DFT results

With WC, we obtain for Ta10Ge3Si3 in No. 42 (remark: doubtful: it includes the strain energy of another functional's geometry) a formation energy from the elements of -0.5 eV/atom.

With SevenNet-0 (machine-learned potential), we obtain for TaVN2 in P-6 a volume per atom of 11 A^3/atom.

With r2SCAN+D3(BJ)-ATM, we obtain for Al3P2As in No. 44 (remark: without LO-TO splitting) a maximum zone-center phonon frequency (no LO-TO splitting) of 442 cm-1.

Calculations on LaYAl2O6 in P4/mmm with HSE06@PBE yield a calculated minimum vertical band gap of 5.316 eV.

With DFT-LDA, we obtain for RbF in F-43m a total energy with respect to the NaCl-type structure of 162.6 meV atom⁻¹.

Calculations on CuGeO2 in Cmc21 (-2% biaxial strain in the (001) plane) with DFT (PBE) yield a density of states within about 0.2 eV of the Fermi energy of 0.326 states/eV per atom, an E(ε) − E(0) of 7.447 meV atom⁻¹ and an average in-plane stress (σxx + σyy)/2 (tensile > 0) of -4.783 GPa.

With PBE+D3(BJ), we obtain for AgSbCl4 in C2/m (remark: doubtful) a hole effective mass (harmonic mean over directions) of 2.158 m_e.

Calculations on InAgRb2F6 in No. 225 with MACE-MPA-0+D3(BJ) (machine-learned potential) yield a volume per atom of 19 A^3/atom.